GGA-PBEsol gives the band of the twist of SiH2 bonded to Ge and Si (mixed with the rock of SiH3 bonded to Si; one mode per cell) at the reacting site after the step Si2H6(g) → Si2H5* + H* (at two bonded surface atoms (bare Ge and bare Ge)) on H/Ge(110) (H-capped everywhere but the reacting site) (in-plane cell area of 1.4 nm²) (remark: not checked against measurements; the product may have lower forms) an infrared intensity (per cell, field normal to the surface) of 1.2 km/mol. r2SCAN+rVV10 gives the band of the bend of OH bonded to Si (mixed with the Si-O stretch of OH bonded to Si; motion of the slab's own bonds; the higher in wavenumber of 2 such; one mode per cell) at the reacting site before the step O-H* + SiCl4 → O-SiCl3* + HCl on a-SiO2 with 4.1 surface OH sites per nm² (in-plane cell area of 1.5 nm²) (remark: not checked against measurements; one small patch, and a learned potential made the glass; less sure, as it couples to atoms that were held) an infrared intensity (per cell, field normal to the surface) of 79 km/mol. GGA-PBEsol gives the band of the Ge-H stretch of GeH bonded to three Si (one mode per cell) at the reacting site after the step Si-H* + MoO2Cl2 → Si-MoO2Cl* + HCl on Si0.5Ge0.5(100)-(2×1), with one H on each dimer atom (1.2 nm² cell) (remark: not checked against measurements; one random arrangement of the alloy; the product may have lower forms; rough, from few k-points) an infrared intensity (per cell, summed over both in-plane directions) of 18 km/mol. r2SCAN+rVV10 predicts that the band of the bend of OH bonded to two Hf (the lower in wavenumber of 2 such; 2 modes per cell) at the reacting site before the step O-H* + MoO2Cl2 → O-MoO2Cl* + HCl on (-111) facet of monoclinic HfO2 hydroxylated to 2.3 terminal and 2.3 bridging OH sites per nm² (in-plane cell area of 1.3 nm²) (remark: not checked against measurements) has an infrared intensity (per cell, field normal to the surface) of 58 km/mol.